## Pd13Fe3 in No. 38, (0 1 1)-oriented surface
r²SCAN results
surface energy: 1.72 J/m2

## Ca2IrB in R3m, (01-18) surface
r2SCAN+rVV10 results
surface energy: 1.07 J/m2

## Cd7Hg16Mg8PbS32 in No. 121, (1 0 2)-oriented surface
r²SCAN results
surface energy: 0.45 J/m2

## Al2Y7Te2 in No. 44, (0 1 3)-oriented surface
r²SCAN results
surface energy: 0.89 J/m2

## CdSr3O in No. 123, (1 1 2)-oriented surface
r2SCAN+rVV10 results
surface energy: 0.65 J/m2

## Cd2Ge2AsP3 in No. 5, (1 0 -1)-oriented surface
r²SCAN results
surface energy: 0.77 J/m2

## FeNb4P in No. 97, (1 1 1)-oriented surface
r²SCAN results
surface energy: 2.52 J/m2

## Ga8RhSc2 in No. 123, (1 1 3)-oriented surface
r²SCAN results
surface energy: 1.06 J/m2

## AuFe8Se15 in No. 1, (0 1 1)-oriented surface
r²SCAN results
surface energy: 0.32 J/m2

## PtTe7Se32 in P1, (001) surface
r2SCAN+rVV10 results
remark: perhaps lowered by a distortion
surface energy: 0.27 J/m2

## ScGa3(NO2)4(NO3)16 in I-4, (100) surface
r2SCAN+rVV10 results
surface energy: 0.23 J/m2

## Nb5Ge3B in No. 193, (0001)-oriented surface
r²SCAN results
surface energy: 2.13 J/m2

## WSc3O7 in No. 20, (0 0 1)-oriented surface
r²SCAN results
surface energy: 0.99 J/m2

## Nb5C2 in No. 15, (1 1 -1)-oriented surface
r²SCAN results
surface energy: 2.60 J/m2

## MgY3O in No. 221, (1 1 1)-oriented surface
r2SCAN+rVV10 results
surface energy: 1.27 J/m2

## TiNiGe in Pnma, (101) surface, no spin
r²SCAN results
surface energy: 2.06 J/m2